Formula  Space group  Case  Functional  Remark  Result  experimental value
MoReS2Te2  Imm2, No. 44  -  DFT (r2SCAN)  -  lattice parameter along the a axis 7.023 angstrom; unit-cell parameter b 7.350 angstrom; lattice parameter c 10.31 angstrom  -
LiCo6Ge6  P6/mmm, No. 191  (10-11) slab, 3.7-Å-thick slab  DFT (r2SCAN)  -  density of states within about 0.2 eV of the Fermi energy 0.893 states/eV per atom  -
VCl3  C2/m, No. 12  atomically thin sheet, 1L nanosheet  HSE06+D3(BJ)  doubtful: it includes the strain energy of another functional's geometry  ΔE_f -1.62 eV atom⁻¹  -
Sr3Ag8In3  C2/m, No. 12  neutral indium vacancy (next to 4 Ag and 4 In), 28 atoms/cell  hybrid DFT (HSE06)  -  density of states within about 0.4 eV of the Fermi energy 0.396 states/eV per atom  -
In5GaSb6  P2, No. 3  neutral gallium antisite on the indium site (site 3 of 3), supercell size: 24 atoms, reference: pure elements  hybrid DFT (HSE06)  doubtful: it includes the strain energy of another functional's geometry  defect formation energy 0.15 eV  -
IrNi4  -  (100)-cut slab, parent-cubic {310} orientation, with a thickness of about 8 Å  BEEF-vdW  -  work function φ 5.04 eV  -
BaPdP  P2_13, No. 198  substitutional boron on the phosphorus site, 1 of 16 replaced  DFT (PBEsol)  -  energy of substitution 2.42 eV  -
InNiSb  F-43m, No. 216  neutral indium vacancy, 24 atoms/cell  DFT (r2SCAN)  -  mean outward displacement of first-shell atoms from the defect site 0.062 angstrom; maximum atomic displacement in the host lattice 0.112 angstrom  -
Pt4Cu5Ge  P-1, No. 2  (001) slab, 11.5-Å-thick slab  N12  doubtful: the average over energy may be far from the value at the Fermi level itself, and can even change the other way  density of states within about 0.2 eV of the Fermi energy 0.327 states/eV per atom  -
CaGa2Al  Pnma, No. 62  (001) slab, 11.2-Å-thick slab  HISS  -  work function φ 3.71 eV  -
Pt5PbP  P4/mmm, No. 123  -  DFT (PBEsol)  -  density of states within about 0.4 eV of the Fermi energy 0.379 states/eV per atom  -
Sc3Ru2NiSn3  -  (10-10)-cut slab, ~13 Å thick, indexed on the ordered crystal's axes, outermost Sc replaced by Lu  HISS+SOC  -  work function φ 3.78 eV  -
α-K2Bi8Se13  -  substitutional antimony on the bismuth site (site 2 of 4), 1 of 16 replaced  hybrid DFT (HSE06)  -  calculated maximum bandgap in the neighbourhood of the Fermi energy 1.255 eV; calculated energy of the lowest unoccupied state relative to the highest occupied state 1.255 eV  undoped K2Bi8Se13 (β, P21/m): optical gap 0.54 eV (approximate value, optical)
Ta2Mo2S3Se5  P3m1, No. 156  neutral tantalum vacancy (next to 3 S and 3 Se), 36 atoms/cell  rVV10  -  density of states within about 0.4 eV of the Fermi energy 0.331 states/eV per atom  -
3R-LaCuO2  -  substitutional tungsten on the copper site, 1 of 8 replaced  mBEEF  doubtful: it includes the strain energy of another functional's geometry  energy of substitution 3.79 eV  -
TaWV2S8  P-6m2, No. 187  substitutional phosphorus on the sulfur site (site 4 of 4), 1 of 24 replaced  rVV10  -  lattice parameter along the a axis 3.264 angstrom; lattice parameter c 24.27 angstrom; average of the 3 shortest interatomic distances from the doping site 2.451 angstrom; relative change in volume per atom -0.139 %  -
ScRu2Bi  Fm-3m, No. 225  (110) slab, 4.5-Å-thick slab  PBEsol+DMFT  -  largest lasting magnetic moment of any d shell in the paramagnetic regime 0.194 μB; highest instantaneous on-site magnetic moment of the d electrons 1.499 μB; quasiparticle mass enhancement 1/Z 1.227  -
In5GaSe4S2  P3m1, No. 156  -  HSE06+D3(BJ)  -  calculated maximum bandgap in the neighbourhood of the Fermi energy 1.310 eV; calculated energy of the lowest unoccupied state relative to the highest occupied state 1.310 eV  -
Y2GeCl2  -  substitutional sulfur on the chlorine site in a sheet, 1 of 14 replaced  hybrid DFT (HSE06)  doubtful  work function φ 4.49 eV  -
Rh2NiAl3  P4/mmm, No. 123  (101) slab, 11.2-Å-thick slab  HISS  -  density of states within about 0.2 eV of the Fermi energy 0.290 states/eV per atom  -
MoCuAl4  P4/mmm  -  vdW-DF3-opt2  -  density of states within about 0.4 eV of the Fermi energy 0.512 states/eV per atom  -
titanite-type CaGe2O5  C2/c, No. 15  substitutional vanadium on the calcium site, 1 of 4 replaced  r2SCAN+D3(BJ)-ATM  -  net spin magnetic moment per cell 3 μB; maximum spin magnetic moment on a single atom 2.371 μB  -
Sc4N2Se3  C2/m, No. 12  -  DFT (PBEsol)  -  arithmetic mean of the Voigt and Reuss shear moduli 47.49 GPa; polycrystalline Young's modulus (Hill) 120.4 GPa; Poisson's ratio (Hill) 0.268; longitudinal wave velocity of the polycrystalline aggregate 5.810 km/s; aggregate shear-wave velocity V_S 3.273 km/s  -
B2 MnPd  Pm-3m  Bi substituting for Mn, 1 in 16  DFT (PBEsol)  -  lattice parameter along the a axis 3.078 angstrom; average of the 8 shortest interatomic distances from the doping site 2.748 angstrom; relative change in volume per atom 2.765 %  -
La4YCu5  P4/mmm, No. 123  (110) slab, 7.5-Å-thick slab  DFT (PBEsol)  -  density of states within about 0.2 eV of the Fermi energy 1.047 states/eV per atom  -
CrAl  Pnma, No. 62  (010) slab, 4.1-Å-thick slab  PBEsol+SOC  -  surface formation energy 2.09 J/m2  -
AgHS  Aem2, No. 39  atomically thin sheet, 1L nanosheet  r2SCAN+D3(BJ)  -  VBM depth below vacuum 5.56 eV  -
Ba3Sr3Ca8  P-1  neutral Ca vacancy (next to 2 Ba, 6 Ca and 4 Sr), 28-atom cell, from the pure elements  DFT (PBEsol)  -  defect formation energy 1.06 eV  -
Pb3SSeTe  P3m1, No. 156  neutral lead antisite on the tellurium site (site 1 of 2), 36 atoms/cell  DFT (r2SCAN)  -  mean outward displacement of first-shell atoms from the defect site 0.006 angstrom; maximum atomic displacement in the host lattice 0.060 angstrom  -
PbO  P2_12_12_1, No. 19  (010) slab, 8.2-Å-thick slab  DFT (r2SCAN)  doubtful: a label or description may not fit the structure that was computed  surface formation energy 0.28 J/m2  -
Co  -  (0001)-cut slab, ~10 Å thick, outermost Co replaced by Ir  hybrid DFT (HSE06)  -  density of states within about 0.2 eV of the Fermi energy 0.384 states/eV per atom; spin polarization near E_F -15.16 %; maximum spin magnetic moment on a single atom 2.051 μB  -
Ba2MgPd4Sb3  P-4m2, No. 115  neutral palladium antisite on the antimony site (4-fold site), 30 atoms/cell  hybrid DFT (HSE06)  -  density of states within about 0.4 eV of the Fermi energy 0.415 states/eV per atom  -